Calculated properties

crystal & case & functional & remark & activation energy (E_act) [eV] & reaction energy with products adsorbed [eV] & reaction energy to the separated products [eV] & desorption energy of the gaseous by-product [eV] \\
\hline
O-covered TiN(111) (1 ML O in the sites the next N layer would occupy), 1/3 of the O carrying H & reaction C6H11O* + H* → C6H12O at a full inhibitor layer of 3-hexyne (bound by hexyne + H* → C6H11*; 3.1 per nm²), 1.62 nm² of surface per supercell & optB88-vdW//r²SCAN+rVV10 & r2SCAN+rVV10 missed its lab check on layers' densities and losses & 1.74 & 1.54 & 2.64 & 1.09 \\